Simulation summary

Compound & Space group & Case & Theory & Remark & Result \\
\hline
polar orthorhombic HfO$_{2}$ & Pca2$_{1}$ & F–Al defect pair (FO–AlHf), charge -1, spin 1/2, on the O site with 3 Hf at a mean 2.10 Å, about C1 symmetry, nucleus: Hf with 7 O at 2.06 to 2.27 Å, 3.46 Å from the atom with the most spin & PBEsol on HSE06 geometries & this charge is never the stable one; the electron may be partly the host's own & net spin on the atom (in its Voronoi cell) 0.071 electrons \\
4H-CSi & - & Be–Al defect pair (BeSi–AlSi), 4H polytype, charge 0, spin 1/2, on the hexagonal site of Si and the quasi-cubic site of Si, about Cs symmetry, nucleus: C with 1 Be at 1.74 Å, 2 Si at 1.85 Å and 1 Al at 2.08 Å, 3.05 Å from the atom with the most spin & HSE06 hybrid DFT & the ground state is unsure; may be spin-contaminated & net spin on the atom (in its Voronoi cell) -0.206 electrons; net s spin on the atom (in its PAW sphere) -0.004 electrons; net p spin on the atom (in its PAW sphere) -0.109 electrons \\
HfZrO4 & Pc & F on O's site next to La on Zr's site, polar orthorhombic phase, Hf and Zr in alternate (001) planes, charge +1, spin 1/2, on the O site with 2 Hf and 1 Zr at a mean 2.11 Å, about C1 symmetry, nucleus: La with 7 O at 2.29 to 2.94 Å and 1 F at 2.47 Å, part of the defect, 2.32 Å from the atom with the most spin & HSE06 hybrid DFT & a lower, rearranged state exists & net spin on the atom (in its Voronoi cell) 0.032 electrons; net s spin on the atom (in its PAW sphere) 0.003 electrons; net p spin on the atom (in its PAW sphere) 0.019 electrons; net d spin on the atom (in its PAW sphere) 0.008 electrons; net f spin on the atom (in its PAW sphere) 0.004 electrons \\
diamond cubic Si & - & Sn–Pt defect pair (SnSi–PtSi), charge +1, spin 1/2, about Cs symmetry, nucleus: Si with 3 Si at 2.34 to 2.36 Å and 1 Pt at 2.35 Å, with the most spin & HSE06 hybrid DFT & - & net spin on the atom (in its Voronoi cell) 0.214 electrons; net s spin on the atom (in its PAW sphere) 0.009 electrons; net p spin on the atom (in its PAW sphere) 0.085 electrons \\
monoclinic ZrO2 & P21/c & C on O's site next to Sc on Zr's site, charge +1, spin 1, on the O site with 3 Zr at a mean 2.09 Å, about C1 symmetry, nucleus: Sc with 6 O at 2.03 to 2.22 Å and 1 C at 2.37 Å, part of the defect, 2.37 Å from the atom with the most spin & PBEsol on HSE06 geometries & - & net spin on the atom (in its Voronoi cell) 0.089 electrons \\